{"formula": "hydroxylated monoclinic HfO2(001), with 7.6 bridging OH per nm², then modified (added HF: 0.9 per nm²)", "case": "recoil ejection of HfF from the surface, 18.02 eV recoil of HfF as a whole along the outward surface normal, 6 Hf-O bonds to the surface, Hf 1.90 Å below the highest atom, 1.06 nm² cell, 0 K, single trajectory, departing fragment = kicked atoms plus any ligands still attached, minus any atoms that broke away", "xc": "r2SCAN molecular dynamics", "remark": "may be off, as the trajectory didn't conserve energy well", "sum of the atomic-sphere magnetic moments of the departing fragment at 276.21 fs [μ_B]": 0.00}